Relaxed structures from a DFT study of these cases:
- a Si vacancy with 2 N in place of 2 C beside it near the interface of SiO2 on the polar faces of 4H-SiC
- a Si vacancy near the interface of SiO2 on the polar faces of 4H-SiC

They can include metastable forms and reference structures, such as a clean host or a free molecule. Learned potentials proposed many of the starting structures, and made any amorphous part.

A periodic cell (C89H8N2O63Si119, net moment 2 μB), relaxed in r2SCAN:
281
Lattice="11.0972 0 0 -0.4268 11.089 0 -0.8096 0.6209 25.9901" pbc="T T T"
C 4.059 4.633 0.504
C 4.929 1.632 0.645
C 3.168 7.624 0.626
C 7.957 1.04 0.733
C 0.969 5.3 0.725
C 6.155 6.862 0.699
C 8.273 9.026 0.699
C 10.848 0.11 0.759
C 1.883 2.381 0.754
C 10.01 3.05 0.78
C 7.029 3.889 0.776
C 9.18 6.066 0.811
C 0.181 8.288 0.8
C 5.301 9.814 0.781
C 2.315 10.559 0.755
Si 3.623 2.896 1.231
Si 2.752 5.852 1.169
Si 6.593 2.173 1.345
Si 5.735 5.129 1.294
Si 4.875 8.084 1.332
Si 1.894 8.817 1.341
Si 7.03 10.319 1.269
Si 1.457 0.66 1.374
Si 0.603 3.577 1.377
Si 8.735 4.316 1.386
Si -0.228 6.584 1.431
Si 7.85 7.32 1.35
Si 9.98 9.498 1.373
Si 4.031 11.04 1.36
Si 9.63 1.363 1.49
C 2.751 5.842 3.125
C 6.592 2.149 3.233
C 3.619 2.895 3.159
C 5.726 5.111 3.196
C 7.872 7.318 3.234
C 4.877 8.07 3.217
C 1.905 8.804 3.232
C 7.031 10.309 3.191
C 4.033 11.032 3.241
C 1.467 0.667 3.255
C 9.599 1.386 3.326
C 0.616 3.607 3.256
C 8.733 4.355 3.259
C -0.224 6.57 3.284
C 9.997 9.519 3.255
Si 5.308 3.386 3.841
Si 2.339 4.123 3.816
Si 4.449 6.343 3.828
Si 1.494 7.07 3.847
Si 6.588 8.569 3.841
Si 6.168 0.427 3.86
Si 3.183 1.175 3.855
Si 0.208 1.894 3.915
Si 8.296 2.631 3.887
Si 10.443 4.842 3.887
Si 7.436 5.592 3.854
Si 9.579 7.802 3.886
Si 3.608 9.302 3.87
Si 0.616 10.026 3.875
Si 8.723 10.749 3.896
C 5.312 3.381 5.744
C 2.342 4.121 5.726
C 7.441 5.594 5.745
C 4.456 6.347 5.739
C 1.492 7.072 5.741
C 6.587 8.563 5.746
C 6.168 0.416 5.754
C 3.184 1.169 5.76
C 0.199 1.896 5.79
C 8.296 2.631 5.767
C 10.442 4.848 5.766
C 9.582 7.805 5.77
C 3.612 9.298 5.771
C 0.617 10.03 5.768
C 8.719 10.753 5.779
Si 1.48 0.667 6.401
Si 9.577 1.395 6.384
Si 6.585 2.137 6.378
Si 3.612 2.891 6.384
Si 0.639 3.627 6.377
Si 8.728 4.36 6.373
Si 5.731 5.111 6.366
Si 2.76 5.84 6.374
Si -0.216 6.577 6.37
Si 7.863 7.323 6.368
Si 4.89 8.067 6.406
Si 1.902 8.799 6.382
Si 10.007 9.53 6.397
Si 7.01 10.278 6.401
Si 4.038 11.023 6.397
C 8.733 4.358 8.25
C -0.21 6.582 8.247
C 7.86 7.328 8.245
C 1.478 0.671 8.291
C 9.577 1.393 8.256
C 6.582 2.126 8.26
C 3.614 2.888 8.283
C 0.645 3.629 8.255
C 5.729 5.113 8.25
C 2.759 5.837 8.262
C 4.904 8.068 8.346
C 1.9 8.803 8.263
C 10.004 9.535 8.283
C 7.007 10.281 8.294
C 4.036 11.02 8.295
Si 6.996 3.855 8.843
Si 9.167 6.114 8.834
Si 7.877 0.919 8.921
Si 4.883 1.657 8.943
Si 1.91 2.403 8.922
Si 10.041 3.107 8.852
Si 4.034 4.614 8.911
Si 1.057 5.347 8.91
Si 6.184 6.809 8.935
Si 3.174 7.564 8.907
Si 0.196 8.304 8.901
Si 8.285 9.044 8.898
Si 2.331 10.521 8.91
Si -0.666 11.266 8.906
Si 5.311 9.81 8.976
C 10.055 3.094 10.713
C 6.993 3.834 10.693
C 9.174 6.122 10.684
N 6.33 6.658 10.695
C 2.968 7.511 10.741
N 5.351 10.013 10.745
C 7.89 0.919 10.832
C 1.913 2.415 10.829
C 4.061 4.634 10.817
C 1.051 5.332 10.822
C 0.168 8.308 10.794
C 8.23 9.029 10.789
C 2.352 10.524 10.799
C -0.669 11.27 10.797
C 4.877 1.667 10.871
Si 8.738 4.354 11.107
Si 1.48 0.675 11.407
Si 6.613 2.161 11.449
Si 5.799 5.11 11.366
Si -0.251 6.562 11.4
Si 7.847 7.272 11.371
Si 1.883 8.822 11.437
Si 9.976 9.543 11.392
Si 6.969 10.284 11.422
Si 9.59 1.429 11.454
Si 3.61 2.917 11.497
Si 0.603 3.619 11.46
Si 2.771 5.835 11.467
Si 4.053 10.996 11.454
C 8.738 4.343 12.832
C 1.471 0.68 13.263
C 5.816 5.104 13.251
C -0.287 6.538 13.301
C 7.872 7.273 13.274
C 1.87 8.806 13.31
C 9.997 9.563 13.256
C 6.993 10.277 13.316
C 9.582 1.458 13.433
C 6.62 2.18 13.38
C 0.562 3.629 13.416
C 2.78 5.862 13.366
C 4.024 10.98 13.378
C 3.581 2.929 13.46
Si 7.633 5.443 13.806
Si 9.586 7.818 13.836
C 4.908 8.075 13.778
Si 3.162 1.15 13.946
Si 8.353 2.883 13.888
Si 5.349 3.417 13.948
Si 10.193 4.798 13.86
Si 4.54 6.282 13.95
Si 1.417 7.077 13.906
Si 0.598 10.051 13.888
Si 8.716 10.784 13.919
Si 6.16 0.435 13.967
Si 0.224 1.878 14
Si 2.244 4.197 14.05
Si 6.674 8.541 14.018
Si 3.52 9.255 14.091
C 8.715 4.413 15.158
H 1.266 7.138 15.355
O 9.563 7.958 15.469
O 0.634 10.223 15.534
O 6.047 0.443 15.584
O 2.964 1.007 15.579
O 5.524 3.595 15.584
O 4.756 6.091 15.579
O 7.044 8.581 15.64
O 8.746 10.541 15.555
O 0.444 1.672 15.662
O 1.992 4.477 15.668
O 3.225 9.02 15.714
Si 8.541 9.032 16.146
Si 1.536 0.542 16.222
H 8.692 4.454 16.244
Si 5.179 4.856 16.539
Si 6.214 0.77 17.145
H 10.403 1.764 17.093
Si 2.404 5.115 17.111
O 2.458 6.732 17.113
Si 3.049 8.249 17.146
O 7.448 1.799 17.312
O 3.872 4.511 17.427
O 4.883 1.49 17.745
O 6.272 5.237 17.662
O 8.822 8.982 17.712
O 4.534 8.199 17.773
O 1.247 11.487 17.822
O 10.015 1.534 17.949
O 6.07 10.43 17.87
O 2.051 9.061 18.13
O 1.497 4.569 18.337
Si 8.607 2.162 18.382
O 8.729 3.784 18.519
Si 5.579 9.078 18.622
O 8.959 6.495 18.696
Si 8.409 8.006 18.932
O 6.795 8.083 19
Si 1.469 10.324 18.96
Si 4.552 2.218 19.161
O 2.985 2.588 19.309
Si 5.883 5.035 19.264
O 5.476 3.488 19.462
Si 8.707 5.09 19.481
Si 1.876 3.697 19.667
H 4.838 5.949 19.715
O 0.048 10.058 19.669
O 8.158 1.458 19.773
O 4.859 9.54 19.981
O 7.232 5.244 20.134
O 0.518 2.996 20.208
O 2.507 10.665 20.179
O 4.98 1.145 20.283
O 9.04 8.602 20.283
O 9.804 4.883 20.643
Si 4.064 10.752 20.672
Si 10.079 9.71 20.831
O 2.426 4.655 20.885
Si 8.655 1.181 21.28
Si -0.525 3.613 21.3
O 9.236 10.998 21.33
O 9.504 2.493 21.73
O 1.049 6.709 21.756
O -0.237 9.037 22.082
O 7.335 0.947 22.209
Si 1.645 5.257 22.18
O 4.521 10.659 22.224
O 0.401 4.23 22.502
Si 0.19 7.647 22.76
Si 5.616 11.524 23.068
O 9.961 6.802 23.203
O 2.528 5.518 23.512
O 5.209 1.566 23.832
O 8.831 4.463 24.098
O 1.137 7.923 24.051
O 4.104 3.701 24.224
O 9.762 2.032 24.315
O 5.079 5.99 24.312
O 3.933 8.181 24.269
O 6.674 8.247 24.278
O 2.388 10.119 24.334
O 8.707 10.374 24.332
O 6.161 10.655 24.305
O -0.003 11.236 24.331
O 2.613 1.587 24.367
Si 9.588 5.88 24.471
Si 3.676 5.178 24.608
Si 4.068 2.205 24.751
Si 5.318 7.513 24.821
Si 2.439 8.563 24.767
Si 7.314 9.671 24.835
Si 1.496 11.319 24.902
Si 9.63 11.626 24.884
Si 8.795 3.123 25.042
O 7.441 2.142 25.323
O -0.095 5.667 25.283
O 8.546 6.766 25.352
H 0.993 3.013 25.649
H 6.249 4.498 25.671
H -0.645 8.863 25.695
H 4.459 10.446 25.678

A periodic cell (C89H8N2O63Si119), relaxed in r2SCAN:
281
Lattice="11.0972 0 0 -0.4268 11.089 0 -0.8096 0.6209 25.9901" pbc="T T T"
C 4.059 4.634 0.504
C 4.93 1.632 0.646
C 3.169 7.624 0.626
C 7.958 1.04 0.734
C 0.97 5.301 0.725
C 6.156 6.862 0.699
C 8.273 9.026 0.699
C 10.849 0.11 0.759
C 1.884 2.381 0.755
C 10.011 3.05 0.78
C 7.03 3.889 0.776
C 9.181 6.066 0.812
C 0.182 8.288 0.801
C 5.302 9.814 0.781
C 2.316 10.559 0.755
Si 3.624 2.896 1.232
Si 2.753 5.852 1.169
Si 6.594 2.173 1.346
Si 5.736 5.129 1.294
Si 4.876 8.084 1.332
Si 1.895 8.817 1.342
Si 7.031 10.319 1.269
Si 1.458 0.66 1.375
Si 0.603 3.578 1.378
Si 8.736 4.316 1.386
Si -0.227 6.584 1.431
Si 7.851 7.321 1.351
Si 9.981 9.498 1.373
Si 4.032 11.04 1.361
Si 9.631 1.363 1.49
C 2.752 5.842 3.126
C 6.593 2.149 3.233
C 3.619 2.896 3.16
C 5.726 5.111 3.196
C 7.873 7.318 3.235
C 4.878 8.071 3.217
C 1.906 8.805 3.232
C 7.032 10.309 3.192
C 4.034 11.032 3.242
C 1.468 0.667 3.256
C 9.6 1.386 3.326
C 0.617 3.608 3.257
C 8.734 4.355 3.259
C -0.223 6.571 3.285
C 9.998 9.52 3.255
Si 5.309 3.386 3.842
Si 2.34 4.123 3.816
Si 4.449 6.343 3.829
Si 1.495 7.07 3.848
Si 6.589 8.569 3.841
Si 6.169 0.427 3.861
Si 3.184 1.176 3.855
Si 0.209 1.894 3.916
Si 8.297 2.631 3.887
Si 10.444 4.843 3.888
Si 7.437 5.592 3.854
Si 9.58 7.803 3.887
Si 3.609 9.303 3.87
Si 0.617 10.026 3.876
Si 8.724 10.749 3.897
C 5.313 3.381 5.744
C 2.343 4.122 5.727
C 7.442 5.594 5.745
C 4.457 6.348 5.74
C 1.493 7.072 5.742
C 6.588 8.563 5.746
C 6.168 0.416 5.754
C 3.185 1.169 5.76
C 0.2 1.896 5.79
C 8.297 2.631 5.768
C 10.443 4.848 5.766
C 9.583 7.805 5.77
C 3.613 9.298 5.772
C 0.618 10.03 5.769
C 8.72 10.754 5.779
Si 1.48 0.668 6.401
Si 9.578 1.395 6.385
Si 6.586 2.137 6.378
Si 3.613 2.892 6.384
Si 0.64 3.627 6.378
Si 8.729 4.36 6.373
Si 5.731 5.111 6.366
Si 2.761 5.841 6.376
Si -0.215 6.577 6.371
Si 7.864 7.323 6.368
Si 4.891 8.067 6.407
Si 1.904 8.798 6.384
Si 10.008 9.53 6.398
Si 7.011 10.278 6.401
Si 4.039 11.024 6.397
C 8.734 4.358 8.25
C 5.73 5.113 8.25
C -0.209 6.582 8.247
C 7.861 7.328 8.244
C 1.479 0.671 8.292
C 9.578 1.393 8.256
C 6.583 2.126 8.26
C 3.614 2.888 8.284
C 0.646 3.629 8.256
C 2.76 5.839 8.264
C 4.906 8.069 8.347
C 1.902 8.802 8.265
C 10.006 9.535 8.283
C 7.008 10.282 8.294
C 4.036 11.02 8.295
Si 6.997 3.855 8.843
Si 9.169 6.114 8.834
Si 7.878 0.92 8.921
Si 4.883 1.657 8.943
Si 1.911 2.404 8.923
Si 10.042 3.108 8.852
Si 4.034 4.615 8.912
Si 1.058 5.347 8.911
Si 6.186 6.809 8.934
Si 3.177 7.565 8.91
Si 0.197 8.304 8.902
Si 8.286 9.044 8.897
Si 2.332 10.521 8.911
Si -0.666 11.267 8.906
Si 5.313 9.811 8.975
C 10.056 3.095 10.713
C 6.993 3.834 10.693
C 9.176 6.121 10.683
N 6.333 6.657 10.693
N 5.353 10.016 10.742
C 7.891 0.92 10.831
C 1.914 2.415 10.83
C 4.061 4.634 10.818
C 1.052 5.333 10.822
C 2.975 7.514 10.751
C 0.17 8.307 10.794
C 8.231 9.029 10.788
C 2.352 10.524 10.8
C -0.668 11.27 10.797
C 4.877 1.667 10.871
Si 8.738 4.354 11.107
Si 1.481 0.675 11.408
Si 6.613 2.161 11.449
Si 5.8 5.11 11.365
Si -0.251 6.562 11.4
Si 7.848 7.271 11.368
Si 1.882 8.822 11.44
Si 9.976 9.542 11.391
Si 6.97 10.285 11.42
Si 9.59 1.429 11.454
Si 3.61 2.917 11.497
Si 0.604 3.619 11.46
Si 2.771 5.834 11.47
Si 4.054 10.996 11.453
C 8.736 4.343 12.832
C 1.469 0.679 13.264
C 5.815 5.103 13.25
C -0.289 6.538 13.302
C 7.87 7.273 13.271
C 1.865 8.806 13.312
C 9.995 9.562 13.256
C 6.991 10.277 13.313
C 9.581 1.457 13.433
C 6.619 2.179 13.38
C 0.561 3.628 13.416
C 2.776 5.859 13.367
C 4.022 10.979 13.378
C 3.58 2.928 13.46
Si 7.631 5.442 13.805
Si 9.583 7.817 13.835
C 4.901 8.072 13.765
Si 3.16 1.149 13.946
Si 8.351 2.883 13.888
Si 5.348 3.417 13.948
Si 10.191 4.798 13.86
Si 4.537 6.281 13.947
Si 1.415 7.076 13.907
Si 0.595 10.051 13.889
Si 8.713 10.784 13.918
Si 6.158 0.434 13.966
Si 0.223 1.877 14
Si 6.67 8.54 14.009
Si 2.242 4.196 14.051
Si 3.517 9.254 14.089
C 8.713 4.413 15.158
H 1.263 7.138 15.356
O 9.556 7.956 15.468
O 0.632 10.222 15.536
O 6.047 0.442 15.583
O 2.963 1.006 15.579
O 5.523 3.596 15.584
O 4.756 6.094 15.577
O 7.036 8.579 15.633
O 8.74 10.539 15.554
O 0.443 1.672 15.662
O 1.99 4.476 15.67
O 3.227 9.019 15.712
Si 8.532 9.03 16.143
Si 1.535 0.542 16.223
H 8.69 4.454 16.244
Si 5.179 4.858 16.538
Si 6.213 0.768 17.144
H 10.401 1.762 17.091
Si 2.402 5.116 17.111
O 2.456 6.733 17.112
Si 3.049 8.249 17.145
O 7.446 1.798 17.312
O 3.872 4.513 17.426
O 4.881 1.488 17.744
O 6.271 5.239 17.66
O 8.813 8.98 17.709
O 4.533 8.198 17.774
O 1.246 11.488 17.822
O 10.013 1.534 17.949
O 6.069 10.428 17.87
O 2.051 9.063 18.128
O 1.497 4.57 18.338
Si 8.605 2.161 18.382
O 8.728 3.783 18.518
Si 5.577 9.077 18.623
O 8.957 6.494 18.696
Si 8.406 8.005 18.931
O 6.792 8.081 19.003
Si 1.469 10.325 18.96
Si 4.551 2.217 19.16
O 2.985 2.588 19.308
Si 5.882 5.035 19.262
O 5.476 3.487 19.458
Si 8.706 5.089 19.481
Si 1.876 3.697 19.667
H 4.837 5.948 19.714
O 0.047 10.058 19.667
O 8.157 1.459 19.773
O 4.856 9.54 19.981
O 7.232 5.243 20.134
O 0.518 2.996 20.208
O 2.506 10.666 20.18
O 4.979 1.146 20.283
O 9.039 8.602 20.28
O 9.804 4.883 20.642
Si 4.062 10.753 20.672
Si 10.078 9.71 20.83
O 2.427 4.654 20.886
Si 8.655 1.181 21.28
Si -0.525 3.613 21.299
O 9.236 10.998 21.329
O 9.504 2.493 21.73
O 1.05 6.709 21.756
O -0.238 9.036 22.08
O 7.336 0.947 22.21
Si 1.645 5.256 22.18
O 4.521 10.66 22.224
O 0.401 4.23 22.502
Si 0.19 7.647 22.76
Si 5.617 11.524 23.069
O 9.962 6.802 23.203
O 2.528 5.517 23.513
O 5.209 1.566 23.833
O 8.832 4.463 24.098
O 1.138 7.924 24.05
O 4.105 3.701 24.224
O 9.763 2.033 24.315
O 5.079 5.99 24.312
O 3.934 8.181 24.269
O 6.675 8.247 24.279
O 2.389 10.119 24.334
O 8.708 10.375 24.332
O 6.161 10.655 24.305
O -0.002 11.236 24.331
O 2.614 1.587 24.368
Si 9.589 5.88 24.471
Si 3.677 5.178 24.609
Si 4.069 2.205 24.752
Si 5.319 7.513 24.821
Si 2.44 8.563 24.767
Si 7.314 9.671 24.836
Si 1.497 11.32 24.903
Si 9.631 11.626 24.885
Si 8.796 3.123 25.043
O 7.442 2.142 25.324
O -0.094 5.667 25.284
O 8.547 6.767 25.353
H 0.994 3.013 25.65
H 6.25 4.498 25.671
H -0.645 8.864 25.695
H 4.46 10.446 25.679

A periodic cell (C89H8N2O63Si119, charge -4), relaxed in r2SCAN:
281
Lattice="11.0972 0 0 -0.4268 11.089 0 -0.8096 0.6209 25.9901" pbc="T T T"
C 4.062 4.644 0.497
C 4.939 1.642 0.643
C 3.174 7.645 0.633
C 7.967 1.064 0.744
C 0.982 5.307 0.741
C 6.168 6.87 0.699
C 8.282 9.041 0.701
C 10.855 0.118 0.758
C 1.901 2.397 0.753
C 10.012 3.075 0.768
C 7.028 3.907 0.785
C 9.186 6.078 0.819
C 0.188 8.3 0.811
C 5.308 9.824 0.789
C 2.317 10.58 0.77
Si 3.638 2.909 1.243
Si 2.774 5.864 1.194
Si 5.727 5.141 1.317
Si 7.04 10.331 1.299
Si 1.449 0.689 1.396
Si 6.59 2.191 1.364
Si 0.609 3.57 1.396
Si 8.738 4.327 1.388
Si -0.221 6.596 1.448
Si 7.855 7.337 1.365
Si 4.888 8.089 1.355
Si 1.897 8.833 1.357
Si 9.983 9.514 1.388
Si 4.04 11.055 1.372
Si 9.658 1.38 1.503
C 2.759 5.842 3.136
C 6.589 2.153 3.238
C 3.617 2.898 3.174
C 5.729 5.117 3.209
C 7.877 7.319 3.244
C 4.88 8.079 3.229
C 1.911 8.804 3.24
C 7.036 10.303 3.204
C 4.041 11.04 3.247
C 1.475 0.665 3.27
C 9.595 1.394 3.335
C 0.618 3.614 3.263
C 8.739 4.354 3.262
C -0.222 6.58 3.292
C 10.002 9.529 3.268
Si 5.312 3.385 3.843
Si 2.332 4.127 3.829
Si 4.45 6.349 3.829
Si 6.587 8.573 3.845
Si 6.181 0.425 3.867
Si 3.185 1.171 3.87
Si 0.207 1.896 3.897
Si 8.293 2.623 3.898
Si 10.453 4.845 3.895
Si 7.441 5.589 3.865
Si 1.5 7.063 3.86
Si 9.585 7.805 3.894
Si 3.614 9.307 3.884
Si 0.627 10.027 3.888
Si 8.717 10.761 3.901
C 2.346 4.108 5.737
C 4.458 6.335 5.744
C 6.169 0.403 5.762
C 3.187 1.154 5.773
C 0.202 1.883 5.789
C 8.297 2.622 5.779
C 5.311 3.367 5.751
C 10.443 4.838 5.775
C 7.444 5.583 5.755
C 1.496 7.061 5.752
C 9.585 7.794 5.779
C 6.592 8.547 5.751
C 3.615 9.284 5.78
C 0.619 10.015 5.779
C 8.724 10.741 5.786
Si 1.481 0.655 6.409
Si 9.581 1.384 6.388
Si 6.586 2.126 6.387
Si 3.613 2.879 6.396
Si 0.643 3.616 6.384
Si 8.729 4.351 6.383
Si 5.73 5.1 6.374
Si 2.764 5.83 6.394
Si -0.21 6.567 6.384
Si 7.866 7.314 6.378
Si 4.894 8.054 6.422
Si 1.909 8.787 6.404
Si 10.01 9.52 6.409
Si 7.013 10.265 6.406
Si 4.039 11.008 6.409
C 1.478 0.665 8.301
C 9.579 1.387 8.264
C 6.583 2.12 8.271
C 3.616 2.88 8.298
C 0.647 3.622 8.264
C 8.736 4.353 8.263
C 5.732 5.106 8.257
C 2.768 5.831 8.272
C -0.203 6.577 8.259
C 7.866 7.322 8.254
C 4.905 8.059 8.343
C 1.908 8.797 8.275
C 10.008 9.528 8.296
C 7.011 10.273 8.298
C 4.038 11.012 8.305
Si 9.174 6.111 8.847
Si 7.878 0.909 8.927
Si 1.91 2.396 8.931
Si 10.045 3.101 8.86
Si 6.995 3.851 8.853
Si 4.034 4.614 8.924
Si 1.07 5.345 8.93
Si 6.182 6.809 8.942
Si 0.21 8.299 8.925
Si 8.286 9.038 8.908
Si 2.333 10.507 8.922
Si -0.664 11.259 8.915
Si 4.882 1.647 8.955
Si 3.174 7.557 8.991
Si 5.312 9.793 8.981
C 10.051 3.085 10.722
C 6.991 3.831 10.705
C 9.18 6.116 10.696
N 6.359 6.637 10.687
N 5.365 10.037 10.733
C 7.894 0.914 10.839
C 1.912 2.405 10.839
C 4.056 4.634 10.827
C 1.049 5.31 10.836
C 3.038 7.527 10.767
C 0.156 8.312 10.81
C 8.222 9.026 10.8
C 2.347 10.511 10.808
C -0.67 11.263 10.807
C 4.874 1.659 10.88
Si 8.737 4.351 11.111
Si 1.487 0.659 11.41
Si 6.61 2.155 11.447
Si 5.79 5.118 11.376
Si 2.78 5.903 11.445
Si -0.24 6.557 11.398
Si 7.846 7.266 11.382
Si 1.928 8.756 11.417
Si 9.973 9.529 11.395
Si 6.962 10.275 11.432
Si 9.592 1.421 11.454
Si 3.61 2.922 11.494
Si 0.603 3.615 11.46
Si 4.051 10.974 11.456
C 8.74 4.336 12.838
C 1.475 0.668 13.274
C 5.816 5.104 13.269
C -0.285 6.531 13.308
C 7.875 7.267 13.289
C 1.874 8.792 13.312
C 9.995 9.557 13.265
C 6.997 10.275 13.33
C 9.586 1.451 13.439
C 6.621 2.175 13.381
C 0.567 3.62 13.426
C 2.781 5.861 13.367
C 4.027 10.971 13.382
C 3.582 2.922 13.463
C 4.915 8.073 13.709
Si 7.629 5.443 13.802
Si 9.583 7.807 13.832
Si 3.173 1.136 13.939
Si 8.354 2.875 13.884
Si 5.35 3.418 13.937
Si 10.199 4.795 13.856
Si 4.551 6.356 13.941
Si 1.429 7.07 13.899
Si 0.612 10.025 13.878
Si 8.712 10.776 13.915
Si 6.158 0.423 13.952
Si 0.228 1.87 13.994
Si 2.256 4.208 14.032
Si 6.598 8.515 14.007
Si 3.575 9.186 14.062
C 8.718 4.402 15.158
H 1.259 7.118 15.351
O 9.581 7.954 15.475
O 0.622 10.212 15.537
O 6.051 0.457 15.584
O 2.966 1.01 15.584
O 5.523 3.544 15.593
O 4.71 6.027 15.589
O 7.057 8.581 15.646
O 8.758 10.548 15.563
O 0.439 1.66 15.674
O 2.01 4.453 15.676
O 3.167 9.051 15.724
Si 8.544 9.029 16.122
Si 1.54 0.527 16.202
H 8.697 4.443 16.245
Si 5.167 4.814 16.523
Si 6.204 0.785 17.13
H 10.392 1.719 17.053
Si 2.423 5.104 17.098
O 2.472 6.718 17.143
Si 3.04 8.25 17.114
O 7.436 1.814 17.331
O 3.878 4.475 17.46
O 4.877 1.51 17.747
O 6.268 5.191 17.657
O 8.835 8.986 17.702
O 4.527 8.208 17.762
O 1.258 11.468 17.814
O 10.017 1.547 17.933
O 6.057 10.457 17.886
O 2.05 9.026 18.159
O 1.502 4.567 18.332
Si 8.611 2.163 18.378
O 8.735 3.783 18.542
Si 5.571 9.085 18.6
O 8.95 6.499 18.706
Si 8.408 8.02 18.913
Si 1.475 10.309 18.949
O 6.795 8.098 18.988
Si 4.538 2.218 19.164
Si 5.867 5.026 19.248
O 2.97 2.576 19.332
O 5.454 3.487 19.506
Si 8.694 5.096 19.489
Si 1.869 3.705 19.662
H 4.833 5.956 19.694
O 0.049 10.065 19.668
O 8.175 1.455 19.771
O 4.857 9.529 19.974
O 7.213 5.246 20.129
O 0.502 3.016 20.202
O 2.507 10.655 20.18
O 4.974 1.135 20.274
O 9.036 8.61 20.273
O 9.784 4.896 20.66
Si 4.066 10.741 20.67
Si 10.082 9.709 20.829
O 2.423 4.658 20.882
Si 8.655 1.18 21.286
Si -0.533 3.626 21.307
O 9.239 10.999 21.327
O 9.504 2.496 21.724
O 1.05 6.707 21.756
O -0.23 9.031 22.069
O 7.326 0.95 22.194
Si 1.653 5.26 22.189
O 4.534 10.652 22.215
O 0.406 4.231 22.498
Si 0.203 7.651 22.774
Si 5.611 11.531 23.078
O 9.971 6.816 23.208
O 2.539 5.512 23.508
O 5.184 1.574 23.804
O 1.168 7.939 24.036
O 8.871 4.472 24.068
O 4.125 3.713 24.207
O 9.745 2.035 24.311
O 5.073 6.016 24.291
O 3.942 8.214 24.272
O 6.67 8.27 24.265
O 2.381 10.143 24.328
O 8.703 10.392 24.312
O 6.167 10.672 24.303
O -0.001 11.255 24.331
O 2.608 1.607 24.361
Si 9.6 5.891 24.488
Si 3.686 5.183 24.63
Si 4.065 2.221 24.767
Si 5.321 7.53 24.837
Si 2.45 8.593 24.794
Si 7.319 9.685 24.852
Si 1.496 11.341 24.929
Si 9.63 11.636 24.903
Si 8.789 3.144 25.05
O 7.423 2.188 25.308
O -0.079 5.699 25.283
O 8.546 6.777 25.349
H 1.012 3.031 25.649
H 6.254 4.51 25.681
H -0.642 8.876 25.706
H 4.464 10.461 25.688
